Cs4PI (space group R-3m); optB86b-vdW (remark: doubtful: it includes the strain energy of another functional's geometry); energy of formation: -0.77 eV/atom